DFT results

Crystal & Symmetry & System & Theory & Remark & Result \\
\hline
Cu2HgGeS3Te & Cm & (010) surface, 11.9 Å film & r²SCAN & - & calculated electronic band gap 0.79 eV \\
orthorhombic Hf2ZrNi3Ga3 & Amm2 & - & r²SCAN & - & cell volume per atom 15.2 Å³ per atom \\
cubic PtBiSb & P213 & (001) surface plane, 13.2 Å film & LDA & - & average DOS within approximately ±0.2 eV of the Fermi level 0.359 states/eV per atom \\
413 MAX phase Ti4AlN3 & - & calcium atom occupying a titanium lattice site (3-fold site), 12.5% Ca & HSE06 & - & calculated occupied-unoccupied gap 0.000 eV \\
rhombohedral Na3InCl6 & R3 & mercury atom occupying a sodium lattice site (site 3 of 3), 1 in 9 & HSE06 & - & calculated width of the largest electronic gap close to E_F 2.170 eV; calculated occupied-unoccupied gap 0.956 eV; total spin moment m_s of the cell 0.995 Bohr magnetons; highest spin moment of any atom 0.466 Bohr magnetons \\
ScNbSi & I4/mmm & (100) surface, 3.8 Å film & HISS & doubtful & average DOS within approximately ±0.2 eV of the Fermi level 0.972 states/eV per atom \\
Sc4HfAl2 & R-3m & - & PBEsol & - & cell volume per atom 20.8 Å³ per atom \\
Rh2Ni3 & R-3m & (0001) surface, 10.3 Å film & HSE06 & doubtful: it includes the strain energy of another functional's geometry & surface energy γ 1.48 J m-2 \\